Computed values

Within DFT (r2SCAN), Ba<sub>5</sub>Rh<sub>14</sub>B<sub>10</sub> (Fmmm, No. 69) is found to have a G-modulus of 88 GPa and an elastic modulus (E) of 225 GPa.
Within r2SCAN+U+rVV10, NiGeTeO<sub>6</sub> (P-31c, No. 163) is found to have a G-modulus of 86 GPa and an elastic modulus (E) of 220 GPa.
β-NaGaO<sub>2</sub> was studied in r2SCAN+rVV10, where its G-modulus equals 33 GPa and its elastic modulus (E) equals 88 GPa.
Within r2SCAN+rVV10, Sr<sub>3</sub>Cu<sub>11</sub> (Immm, No. 71) is found to have a G-modulus of 32 GPa and an elastic modulus (E) of 84 GPa.
Within r2SCAN+rVV10, BaSiSe<sub>3</sub> (C2/m, No. 12) is found to have a G-modulus of 14 GPa and an elastic modulus (E) of 37 GPa.
Sc3GeTe2 (P-3m1) was studied in r2SCAN+rVV10, where its G-modulus equals 45 GPa and its elastic modulus (E) equals 111 GPa.
Within r2SCAN+rVV10, RhNb9Se20 (P-1) is found to have a G-modulus of 25 GPa and an elastic modulus (E) of 61 GPa.
Within DFT (r2SCAN), LaMg6Ge2 (P4/mmm) is found to have a G-modulus of 36 GPa and an elastic modulus (E) of 87 GPa.
Within DFT (r2SCAN), FePd<sub>7</sub> (I4/mmm, No. 139) is found to have a G-modulus of 66 GPa and an elastic modulus (E) of 177 GPa.
Within DFT-PBEsol, LiCoSn<sub>4</sub> (I4/mcm, No. 140) is found to have a G-modulus of 45 GPa and an elastic modulus (E) of 112 GPa.
Within r2SCAN+rVV10, K<sub>3</sub>SbSe<sub>4</sub> (R3c, No. 161) is found to have a G-modulus of 6 GPa and an elastic modulus (E) of 17 GPa.
FeCo4Ni4 (I4/mmm) was studied in DFT (r2SCAN), where its G-modulus equals 83 GPa and its elastic modulus (E) equals 221 GPa.
Within DFT (r2SCAN), FeBeB (Cmcm, No. 63) is found to have a G-modulus of 149 GPa and an elastic modulus (E) of 353 GPa.
CePt<sub>2</sub>In<sub>6</sub>Pb (I4/mmm, No. 139) was studied in r2SCAN+rVV10, where its G-modulus equals 36 GPa and its elastic modulus (E) equals 94 GPa.
Within DFT (r2SCAN), Ba<sub>4</sub>Au<sub>7</sub>SbF<sub>32</sub> (P1, No. 1) is found to have a G-modulus of 11 GPa and an elastic modulus (E) of 28 GPa.
Within DFT (r2SCAN), MnFeAl (P4/nmm) is found to have a G-modulus of 57 GPa and an elastic modulus (E) of 144 GPa.